rev-vdW-DF2 run on solid Mn(hfac)2(C3H6O)2 (C3H6O has SMILES CC(C)=O), molecular crystal, space group Cc, an ordered model of a disordered crystal (remark: this method missed its lab check on differences between like compounds; melting and decomposition are ignored; this method overstates metal-organics' vapor pressures, on average over tenfold; a very soft mode may overstate the entropy and pressure; this functional's sublimation energies depend on the pseudopotentials) finished: log10 of the vapor pressure in Pa at 25 °C = -4.0, log10 of the vapor pressure in Pa at 75 °C = -0.3, log10 of the vapor pressure in Pa at 125 °C = 2.5, log10 of the vapor pressure in Pa at 175 °C = 4.6, sublimation point at 1 Torr = 391 K
PBE0-D4//rev-vdW-DF2 run on solid-phase BeCl2, framework structure, space group I41/acd, 16 formula units per primitive cell (remark: the same calculation in rev-vdW-DF2 missed its lab check on differences between like compounds; melting and decomposition are ignored) finished: log10 of the vapor pressure in Pa at 25 °C = -10.2, log10 of the vapor pressure in Pa at 250 °C = 0.3, log10 of the vapor pressure in Pa at 300 °C = 1.6, log10 of the vapor pressure in Pa at 350 °C = 2.7, sublimation point at 1 Torr = 597 K
r²SCAN+rVV10//rev-vdW-DF2 run on solid-phase HgI2, layered structure, space group P42/nmc, 2 formula units per primitive cell (remark: the same calculation in rev-vdW-DF2 missed its lab check on differences between like compounds; melting and decomposition are ignored; the volume may be wrong, to judge by measurements) finished: log10 of the vapor pressure in Pa at 25 °C = -2.2, log10 of the vapor pressure in Pa at 100 °C = 0.8, log10 of the vapor pressure in Pa at 150 °C = 2.3, log10 of the vapor pressure in Pa at 200 °C = 3.4, sublimation point at 1 Torr = 418 K
rev-vdW-DF2 run on solid Tl(diglyme)(hfac), molecular crystal, space group Pnma, 4 formula units per primitive cell (remark: this method missed its lab check on differences between like compounds; melting and decomposition are ignored; this method overstates metal-organics' vapor pressures, on average over tenfold; a very soft mode may overstate the entropy and pressure; this functional's sublimation energies depend on the pseudopotentials) finished: log10 of the vapor pressure in Pa at 25 °C = -3.5, log10 of the vapor pressure in Pa at 75 °C = -0.5, log10 of the vapor pressure in Pa at 125 °C = 1.8, log10 of the vapor pressure in Pa at 175 °C = 3.5, sublimation point at 1 Torr = 408 K
r²SCAN+rVV10//rev-vdW-DF2 run on solid C15H39N4SbSi3 (SMILES C[Si](C)(C)[N]1CCN2CC[N]([Si](C)(C)C)[Sb]1[N]([Si](C)(C)C)CC2), molecular crystal, space group R-3, 2 formula units per primitive cell (remark: the same calculation in rev-vdW-DF2 missed its lab check on differences between like compounds; melting and decomposition are ignored) finished: log10 of the vapor pressure in Pa at 25 °C = -5.2, log10 of the vapor pressure in Pa at 100 °C = -0.5, log10 of the vapor pressure in Pa at 150 °C = 1.7, log10 of the vapor pressure in Pa at 200 °C = 3.4, sublimation point at 1 Torr = 435 K
PBE0-D4//rev-vdW-DF2 run on solid Hf2(C6H15NSi)2(NMe2)4 (C6H15NSi has SMILES CC(C)(C)[Si](C)(C)[N-2]), molecular crystal, space group P21/c, 2 formula units per primitive cell (remark: the same calculation in rev-vdW-DF2 missed its lab check on differences between like compounds; melting and decomposition are ignored; this method overstates metal-organics' vapor pressures, on average over tenfold) finished: log10 of the vapor pressure in Pa at 25 °C = -1.0, log10 of the vapor pressure in Pa at 125 °C = 4.3, log10 of the vapor pressure in Pa at 175 °C = 6.1, log10 of the vapor pressure in Pa at 225 °C = 7.5, sublimation point at 1 Torr = 349 K
r²SCAN+rVV10//rev-vdW-DF2 run on solid Cr(C10H14O)(CO)3 (C10H14O has SMILES CCOCCc1ccccc1), molecular crystal, space group P21/c, 4 formula units per primitive cell (remark: the same calculation in rev-vdW-DF2 missed its lab check on differences between like compounds; melting and decomposition are ignored) finished: log10 of the vapor pressure in Pa at 25 °C = -5.6, log10 of the vapor pressure in Pa at 100 °C = -1.1, log10 of the vapor pressure in Pa at 150 °C = 1.1, log10 of the vapor pressure in Pa at 200 °C = 2.7, sublimation point at 1 Torr = 454 K
r²SCAN-D4//rev-vdW-DF2 run on solid Al2(C5H10N)2H4 (C5H10N has SMILES C1CC[N-]CC1), molecular crystal, space group P21/c, 2 formula units per primitive cell (remark: the same calculation in rev-vdW-DF2 missed its lab check on differences between like compounds; melting and decomposition are ignored; this method overstates metal-organics' vapor pressures, on average over tenfold) finished: log10 of the vapor pressure in Pa at 25 °C = 0.1
PBE0-D4//rev-vdW-DF2 run on solid Cu(thd)2, molecular crystal, space group P21/c, 2 formula units per primitive cell (remark: the same calculation in rev-vdW-DF2 missed its lab check on differences between like compounds; melting and decomposition are ignored; this method overstates metal-organics' vapor pressures, on average over tenfold; a very soft mode may overstate the entropy and pressure) finished: log10 of the vapor pressure in Pa at 25 °C = -2.7, log10 of the vapor pressure in Pa at 125 °C = 2.7, log10 of the vapor pressure in Pa at 225 °C = 5.9
PBE0-D4//rev-vdW-DF2 run on solid Fe2(C4H8Se2)(CO)6 (C4H8Se2 has SMILES CC(C[Se-])C[Se-]), molecular crystal, space group Pnma, 4 formula units per primitive cell (remark: the same calculation in rev-vdW-DF2 missed its lab check on differences between like compounds; melting and decomposition are ignored; this method overstates metal-organics' vapor pressures, on average over tenfold) finished: log10 of the vapor pressure in Pa at 25 °C = -0.6, log10 of the vapor pressure in Pa at 50 °C = 0.7, log10 of the vapor pressure in Pa at 100 °C = 2.8, log10 of the vapor pressure in Pa at 150 °C = 4.5, sublimation point at 1 Torr = 355 K
PBE0-D4//rev-vdW-DF2 run on solid Hg(SiMe3)2, molecular crystal, space group Ccce, 4 formula units per primitive cell (remark: the same calculation in rev-vdW-DF2 missed its lab check on differences between like compounds; melting and decomposition are ignored; this method overstates metal-organics' vapor pressures, on average over tenfold; a very soft mode may overstate the entropy and pressure) finished: log10 of the vapor pressure in Pa at 25 °C = 1.2, log10 of the vapor pressure in Pa at 75 °C = 3.3, log10 of the vapor pressure in Pa at 125 °C = 4.8, sublimation point at 1 Torr = 319 K
rev-vdW-DF2 run on solid Sn(tBu)2(OAc)2, molecular crystal, space group P21/c, 4 formula units per primitive cell (remark: this method missed its lab check on differences between like compounds; melting and decomposition are ignored; this method overstates metal-organics' vapor pressures, on average over tenfold; this functional's sublimation energies depend on the pseudopotentials) finished: log10 of the vapor pressure in Pa at 25 °C = -1.5, log10 of the vapor pressure in Pa at 50 °C = -0.1, log10 of the vapor pressure in Pa at 100 °C = 2.2, log10 of the vapor pressure in Pa at 150 °C = 4.0, sublimation point at 1 Torr = 371 K